Calculated properties

Within HSE06, Hf on La's site next to a vacancy of O in hexagonal La2O3 in P-3m1 (charge 0, spin 1/2, on the O site with 4 La at a mean 2.39 Å, about Cs symmetry, nucleus: La with 7 O at 2.37 to 2.78 Å, 3.86 Å from the atom with the most spin) (remark: hardly checked against measurements for such a metal; this charge is never the stable one; the orbital term is left out, and may be large; the isotropic part lacks core polarization) is found to have a ¹³⁹La Fermi contact hyperfine coupling of -9.50 MHz and a lanthanum-139 axial hyperfine parameter b (with A∥ = a + 2b) of 2.24 MHz.
Within HSE06 on r²SCAN+rVV10 geometries, anatase TiO2 with 1 B for Ti and 1 interstitial H in 16 formula units (lowest arrangement found, stress-free) (remark: the same calculation in r2SCAN+rVV10 missed its lab check; the rutile cell can't hold a distortion that may lower it; these methods wrongly put other TiO2 phases below rutile) is found to have a relative phase energy E − E(rutile) of -61.5 meV per formula unit.
Within HSE06 ΔSCF on r²SCAN+rVV10 geometries, an O atom (in C11H19O2; bonded to C, and to Zr of the surface; accepting an H bond from O; one of 2 alike) of reacted 2,2,6,6-tetramethyl-3,5-heptanedione (enol) (split into C11H19O2 (on Zr) and H (on O)) on hydroxylated monoclinic ZrO2(-111), with 4.5 bridging OH per nm² (coverage 0.56 per nm²) (remark: its lab check passed, but had no case like this; other products may be lower) is found to have a BE(O 1s) relative to E_vac of the surface prior to adsorption (single-line experimental calibration) of 536.24 eV and an oxygen 1s core-electron binding energy shift (ΔCEBE) from the same level in the substrate of 1.61 eV.
antipolar o-ZrO2 (Pbca) with 6.25% Na cation substitution compensated by 4.69% vacancies on the O sublattice (zero stress, one Zr30Na2O61 special quasirandom structure (SQS)) was studied in r²SCAN+rVV10 (remark: not checked against measurements), where its energy above the polar orthorhombic phase (Pca2_1) equals -25.1 meV per formula unit.
A free-standing [110] nanowire (d = 0.87 nm) of trimolybdenum silicide (Mo3Si) in Pm-3n, #223 (28-atom Mo21Si7 repeat unit) was studied in r2SCAN, where its DOS at EF equals 0.352 states/(eV atom).
An O atom (bonded to 3 Zr at 2.06 to 2.29 Å; 3.2 Å from the defect's centre; 5.8 Å into the amorphous ZrO2 from the other interface) at an O vacancy (charge +1; spin moment 1 μB; 5.7 Å into the amorphous ZrO2 from the interface) in a stack of amorphous ZrO2 film on amorphous Al2O3 was studied in HSE06 (remark: one small model of the interface), where its ground-state intrinsic atomic orbital charge q_IAO of O equals -0.85 e.
C on O's site next to interstitial Cu in alpha-quartz SiO2 in P3221 (net spin 1 μB at charge -2 and 0 μB at charge -3, in a metastable form at charge -3) was studied in DD-r²SCAN + one-dimensional multiphonon theory with HSE06 coupling (remark: one charge is never the lowest (negative U); an unsure charge correction; the repulsion is overstated; such values missed their lab check badly, and real capture can be far faster), where its σn(T = 300 K) for direct multiphonon capture of an electron at a defect of charge -2 equals 2.4e-22 cm².
the aqueous cleavage of the Si-C bond of Si(OH)2-CH2 in the ring Si(OH)2CH2(SiH2CH2) (a cluster model of SiC or SiCO) by F⁻ (with 3 extra explicit water molecules and 1 M etchant, via an associative route) was studied in r²SCAN-D4/SMD//B3LYP-D4 (remark: this method missed its lab check; the change with temperature is unreliable), where its log10 of the per-bond transition state theory rate in s⁻¹ at 80 °C in 1 M etchant equals 1.8.
Within r²SCAN+rVV10, the reaction GeH3Cl(g) → GeH3* + Cl* (dissociative adsorption) at two neighbouring rebonded atoms at a step's foot (bare Si and bare Si) on otherwise H-saturated Si(001)(2×1) containing rebonded SB steps (slab model with a 4.73 nm² lateral cell) (remark: this method missed its lab check on barriers; a lower path may exist) is found to have an Ea from the adsorbed state of 0.12 eV, an ETS relative to separated reactants of -0.29 eV, a reverse barrier height Eb,rev of 2.65 eV and an energetic span of the reaction path (largest rise from any state to a later one) of 0.12 eV.
Within PBE0-D3(BJ)/SMD//B3LYP-D4, the aqueous reaction H3PO4 + Al(OH)2(NHAlCl2(H2O))(H2O) → P(O)(OH)2(OAlCl2(H2O)) + Al(OH)2(NH2)(H2O) (solutes in molecular (undissociated) form, 1 M in pure water, implicit solvation only) (remark: checked against only a few measurements) is found to have a ΔG_rxn at 25 °C of -53.9 kJ/mol.
the splitting of the silicon model compound Si(SiH3)(OH)2-SiH3 at the Si-Si bond by the HF2⁻ anion in water (with 6 extra explicit water molecules and 1 M etchant, via an associative route) was studied in r²SCAN-D4/SMD//B3LYP-D4 (remark: this method missed its lab check), where its G(reactant complex) − G(separated reactants) at 25 °C equals 12.1 kJ/mol, its first transition-state free energy referenced to the reactants at infinite separation (silicon–fluorine bond formation, 25 °C) equals 41.9 kJ/mol, its Gibbs free energy at 25 °C of adduct intermediate Int1 referenced to the infinitely separated reactants equals 32.3 kJ/mol, its ΔG(TS2, Si–Si cleavage) vs. separated reactants at 25 °C equals 53.3 kJ/mol, its G(INT2) − G(separated reactants) at 25 °C (bond broken, new group on the center) equals 28.2 kJ/mol and its Gibbs energy ΔG of transition state 3 (hydrogen transfer step) with respect to infinitely separated reactants at 25 °C equals 22.2 kJ/mol.
Si3Ge:Ga (P-4m2, [Ga] = 1.9×10²⁰ cm⁻³, 0.521% of Si sites) (ordered alloy host, neutral periodic dopants, site surrounded by 2 Si and 2 Ge, undoped r2SCAN lattice kept, Wyckoff site symmetry mm2, no SOC) was studied in r2SCAN (remark: the same calculation in HSE06 missed its lab check; another form is close in energy, and other methods may prefer it), where its hole optical effective mass equals 0.320 m₀ and its unscreened plasma frequency equals 0.901 eV.
Within r²SCAN+rVV10, atomic N adsorbed on TiN(111), with a full layer of F in the places of the next N (coverage of 1.08 nm⁻²) (remark: not checked against measurements; an idealized termination; a bond of the surface opens) is found to have an adsorption energy (negative if bound) of -5.28 eV and an adsorption energy E_ads, with ½ E(N2) as the adsorbate reference of -0.49 eV.
Within BEEF-vdW on rev-vdW-DF2 geometries, an ordered monolayer of the phosphonic acid C12H27O3P (R-PO(OH)2 → RPO3H* + H*, R = dodecyl, H* on a surface anion) on clean GaN(10-10) (remark: not checked against measurements; a small difference, which magnifies errors; at one density or more, protons moved, so the layer isn't quite the equation's product) is found to have a grafting energy per additional molecule between grafting densities of 2.43 and 3.04 nm⁻² (negative = favourable) of -5.6 eV and a grafting energy per additional molecule between grafting densities of 3.04 and 4.06 nm⁻² (negative = favourable) of -2.3 eV.
Within r²SCAN+rVV10, polar o-Hf0.5Zr0.5O2 co-doped on the cation sublattice with Y (9.38%) and V (9.38%) (no applied stress, one quasirandom Hf13Zr13Y3V3O64 supercell, single-domain homogeneous reversal by way of the T phase (P4_2/nmc)) (remark: this method missed its lab check; the polar phase is strongly distorted; real films switch at far lower fields) is found to have an Ec,int from the path's maximum slope, forward direction of 17.5 MV/cm and an intrinsic Ec from the steepest slope of the path (backward) of 11.6 MV/cm.
interstitial In in densified vitreous SiO2 (Fermi level in the centre of the gap) was studied in r2SCAN (remark: not checked against measurements; the glass is a bond-switching model), where its thermodynamically stable charge state equals 1 e.
A Ti–H defect pair (Ti_Mg–H_i) in periclase (magnesium oxide) (charge -1, spin 1, about C3v symmetry, nucleus: O with 6 Mg at 2.07 to 2.13 Å, 4.72 Å from the atom with the most spin, mean of 6 alike) was studied in r²SCAN on HSE06 geometries, where its ¹⁷O CQ equals 0.62 MHz and its net spin within the atom's Voronoi cell equals 0.001 electrons.
Within HSE06 on r²SCAN geometries, a Ga atom (with a share of the trapped electrons; neighbours O at 1.90, 1.90 and 1.91 Å; nearest metal Ga at 2.41 Å; 1.65 Å from the defect) at an O vacancy holding one H (charge -1; as H on metal; the missing O was bonded to 3 Ga; nearest metals Ga at 1.7 Å, Ga at 1.7 Å, Ga at 2.0 Å, Ga at 3.3 Å and Ga at 3.3 Å) in am-Ga2O3 (remark: such values missed their lab check; a learned potential made the glass; metals trap two of the electrons) is found to have a gallium-71 quadrupolar coupling C_Q of -27.5 MHz and an electric-field-gradient (EFG) asymmetry η of 0.63.
H3PO4-mediated Si–O bond scission in the SiO2 model cluster Si(OH)2F-OSi(OH)3 in water (no further explicit waters, etchant at 1 mol/L, associative path) was studied in PBE0-D3(BJ)/SMD//B3LYP-D4 (remark: this method missed its lab check), where its G(reactant complex) − G(separated reactants) at 25 °C equals -5.6 kJ/mol, its first transition-state free energy referenced to the reactants at infinite separation (silicon–oxygen bond formation, 25 °C) equals 26.1 kJ/mol, its Gibbs free energy at 25 °C of adduct intermediate Int1 referenced to the infinitely separated reactants equals 18.8 kJ/mol, its ΔG of TS2 vs. separated reactants (H transfer, 25 °C) equals 56.0 kJ/mol, its G(INT2, adduct) − G(separated reactants) at 25 °C equals 53.5 kJ/mol and its Gibbs free energy of TS3 (Si-O bond cleavage) relative to the separated reactants at 25 °C equals 56.2 kJ/mol.
Rh(acac)(cod) adsorbed on Rh(211) precovered with 7.3 CO per nm² (1.78 nm² cell, acac: acetylacetonate, cod: 1,5-cyclooctadiene) was studied in r²SCAN+rVV10//rev-vdW-DF2 (remark: the same calculation in rev-vdW-DF2 missed its lab check on clean surfaces; the slab's lower magnetic state isn't used), where its adsorption energy E_ads (negative = bound) equals -2.67 eV and its adsorption energy difference from the bare surface (positive if weaker) equals 1.59 eV.
Within r²SCAN+rVV10, O3 adsorbed on bare zinc-blende ZnS(110) (coverage 0.82 per nm², reacted: split into 3 × O (on S and Zn), 2 O-O bonds opened) (remark: this method missed its lab check; other products may be lower) is found to have an adsorption energy of the reacted state relative to the gas-phase molecule (negative if exothermic) of -6.85 eV.
Within r²SCAN on HSE06 geometries, a substitutional Cd atom (Cd_Ge) in diamond-cubic germanium in Fd-3m, #227 (at the measured lattice, charge -1, spin 1/2, about Cs symmetry, nucleus: Ge with 4 Ge at 2.45 Å, 3.93 Å from the atom with the most spin, mean of 2 alike) (remark: probably depends on the cell's size; sensitive to the k-mesh; the isotropic part lacks core polarization) is found to have a ⁷³Ge Fermi contact hyperfine interaction of -5.09 MHz and a ⁷³Ge axial hyperfine parameter b (defined by A∥ = a + 2b) of -2.07 MHz.
Within PBEsol on rescaled r²SCAN geometries, brittle cleavage parallel to the (11-20) crystallographic plane of zinc (Zn) in P6_3/mmc, #194 (cut across the 1.30 Å interlayer gap) (remark: not checked against measurements; may depend on the slab's thickness) is found to have a relaxed work of separation W_sep in the 1×1 surface cell (both surfaces combined) of 2.23 J m⁻².
B on Si's site next to C on N's site in β-Si3N4 in P63/m (on the N site with 3 Si neighbours at a mean 1.73 Å, net spin 0 μB at charge +2 and 1 μB at charge +1) was studied in HSE06, where its (1+/2+) CTL above the VBM equals 0.15 eV and its (1+/2+) CTL below the CBM equals 5.62 eV.